First-principles data

Cu₅Ag₃ (I4/mmm) was studied in DFT-PBEsol (remark: doubtful: the cell and its end members may not have kept one structure), where its ΔH_mix from the Fm3̄m end members Ag and Cu equals 108.3 meV atom⁻¹.